DFT results

* diamond cubic Si (Fd-3m), C on Si's site next to Te on Si's site, charge 0, atom: Te with 3 Si at 2.58 Å and 1 C at 3.06 Å, part of the defect: PBEsol ΔSCF on r²SCAN geometries (remark: such values missed their lab check, which had only other elements; one k-point can split like atoms by about 0.3 eV) ΔE_B(Te 3d) relative to Te_Si (q = +2) -1.23 eV